{"compound": "MgAg2TiSe4 (magnesium silver titanium selenide)", "space_group": "I-4, #82", "method": "r²SCAN", "calculated E_gap [eV]": 1.35}
{"compound": "IrCu4Al5", "space_group": "C2/m", "method": "LDA", "remark": "doubtful: it includes the strain energy of another functional's geometry", "formation energy [eV/atom]": -0.36}